Calculations on the Y_La-Hf_La complex in hexagonal lanthanum oxide (P3̄m1, #164) (charge 0, spin 1/2, about C1 symmetry, nucleus: La with 7 O at 2.34 to 2.67 Å, 6.59 Å from the atom with the most spin) with HSE06 (remark: the isotropic part lacks core polarization) yield an isotropic hyperfine constant a_iso of ¹³⁹La of 19.1 MHz and an axial component T of the ¹³⁹La A-tensor (A∥ = a_iso + 2T) of -0.46 MHz.